Computed values

Task: estimate the r2SCAN meta-GGA result for an O atom (bonded to 2 In, 1 Ga and 1 Zn; to 1 In, 1 Ga and 1 Zn without the defect; 3.55 Å from the defect) at an O vacancy holding one H (charge +1; as H on metal; the missing O was bonded to 2 In and 2 Zn; nearest metals In at 1.9 Å, In at 2.4 Å, Zn at 2.8 Å, Zn at 2.8 Å and Zn at 3.0 Å) in melt-quenched amorphous InGaZnO$_{4}$ (quench rate 270 K/ps) (remark: not checked against measurements; a learned potential made the glass; without the cell's charged background, about 0.2 eV higher per unit of positive charge; with the core hole its sign may differ).
Answer: initial-state O 1s binding-energy shift (relative to its element's mean in the defect-free film) 0.10 eV and initial-state O 1s binding-energy shift (relative to the same atom without the defect) 0.11 eV

Q: What does RPBE//r2SCAN+rVV10 give for the etch step (*Si)2SiBr2 + H(g) → (*Si)SiHBr2 + *Si• (H• breaking the Si-Si back bond; once the site has reacted with 1 Br2) on Si(100) 2×1 with both atoms of every dimer bearing one Br (periodic surface cell, 1.18 nm² in area) (remark: not checked against measurements; includes the strain of a crowded layer; one ligand starts as a bridge to another atom; other bonds change too)?
A: The reaction energy (from the separated reactants to the product) is -1.92 eV.

Task: estimate the harmonic transition-state theory on r2SCAN+rVV10//rev-vdW-DF2 result for the surface reaction cyclo[CH$_{2}$CH$_{2}$CHCHCH](ads) → CpH(ads) + H(ads) on Al/Co-terminated CoAl(110) (remark: the same calculation in rev-vdW-DF2 missed its lab check on barriers; the slab's lower magnetic state isn't used).
Answer: log10 of the forward rate constant in s⁻¹ (200 °C) 10.8, log10 of the forward rate constant in s⁻¹ (300 °C) 11.0, log10 of the forward rate constant in s⁻¹ (400 °C) 11.2 and log10 of the backward rate constant in s⁻¹ (300 °C, per site at unit coverages) 2.3

Task: estimate the B2GP-PLYP-D3(BJ)//ωB97X-D3(BJ) result for the removal of CO from gaseous FeF(CO)$_{2}$ to leave FeF(CO) (remark: not checked against measurements; a ground state's spin is unsure; spin-contaminated).
Answer: bond dissociation energy at 0 K 0.34 eV